Crystal; Space group; Case; Theory; Remark; Result
SnTi4CdC2; No. 187; -; PBEsol+DMFT; -; "largest screened d-shell local moment in the paramagnetic phase 0.075 Bohr magnetons; maximum equal-time d-shell moment 1.582 Bohr magnetons; quasiparticle mass renormalization 1.121"
ZnMg5O6; No. 164; -; PET-MAD-S 1.6+D3(BJ) (machine-learned potential); -; "average lattice thermal conductivity at 300 K 16.98 W/(m K); lattice thermal conductivity perpendicular to the c axis at 300 K 20.03 W/(m K); lattice contribution to the c-axis thermal conductivity at 300 K 10.88 W/(m K); direction-averaged lattice contribution to the thermal conductivity at 300 K with every element isotopically pure 18.15 W/(m K)"
TaW3Ni2; Fmm2; -; DFT (PBEsol); without LO-TO splitting; highest optical phonon frequency at Γ 361 cm⁻¹
MoZrS4; No. 8; -; rVV10; -; "DOS within ~0.2 eV of EF 0.636 states/eV per atom; Hill shear modulus 24.07 GPa; Hill Young's modulus EH 62.17 GPa; Poisson's ratio (Voigt–Reuss–Hill average) 0.291"
Al3PtCo2; No. 123; -; DFT (PBEsol); -; "DOS within ~0.2 eV of EF 0.320 states/eV per atom; Hill shear modulus 103.7 GPa; Hill Young's modulus EH 264.8 GPa; C11 365.2 GPa; C12 81.97 GPa; C13 157.0 GPa"
Ga2CuAsS2; No. 119; -; HSE06 hybrid DFT; doubtful: two programs disagree under PBEsol; longest S–neighbour distance in the first coordination sphere 2.340 Å
RhGe2; No. 225; -; DFT (PBEsol); without LO-TO splitting; highest optical phonon frequency at Γ 187 cm⁻¹
NaMg4As3; R-3m; -; DFT (PBEsol); -; mean atomic volume 22.9 Å³ per atom
PdPt2LaSi2; No. 164; -; MACE-MPA-0 (machine-learned potential); -; mean atomic volume 18.2 Å³ per atom
AlInMgSe4; No. 82; ε_biax = +1.5% in the (110) plane, all other strains zero; DFT (PBEsol); without LO-TO splitting; highest optical phonon frequency at Γ 356 cm⁻¹
MgAg2SiSe4; I-4; on the lattice of MgAg2SiS4; AK13; -; calculated minimum direct band gap 2.924 eV
Lu4SrBa2O9; No. 146; -; DFT (PBEsol); -; static dielectric constant κ 23.9